First-principles data

Formula, Space group, Theory, Formation energy per atom [eV/atom], measured
Mg4CdS5, "R3m, #160", LDA, -1.28, -
Hf3ZrSn2, P-4m2, r²SCAN, -0.36, -
In3Ga3Sb2P4, "Cm, #8", r²SCAN, -0.30, -
NaMgZnBO3Br2, "R3, #146", r²SCAN, -2.18, -
PtAlGe, "F-43m, #216", PET-OMAD-S (machine-learned potential), -0.65, -
YInOSe2, P4/nmm, r²SCAN+D3(BJ)-ATM, -2.04, -
AgCuF6, "R-3, #148", PBEsol, -1.18, -
KTlH2F4, "I422, #97", r²SCAN, -2.12, -
GaSc4N5, "I-4, #82", HSE06, -1.47, -
Sn4P7N, "R3, #146", PET-OMAD-S (machine-learned potential), 0.05, -
ZrMoC2, "R3m, #160", r²SCAN+SOC, -0.53, -
LaSi2, P63mc, PET-MAD-S 1.6 (machine-learned potential), -0.53, LaSi2 (I41/amd): formation enthalpy = -44.4 kcal/mol (298 K)